First-principles data

HSE gives a defect pair of a substitutional gallium impurity at the zinc site and a substitutional copper impurity at the zinc site in B4 zinc oxide (charge +1, spin 1/2, about C1 symmetry, nucleus: Cu with 4 O at 1.91 to 2.20 Å, part of the defect and with the most spin) (remark: not checked against measurements) an e²Qq/h for ⁶³Cu of 124 MHz and a quadrupolar asymmetry parameter η_Q of 0.48.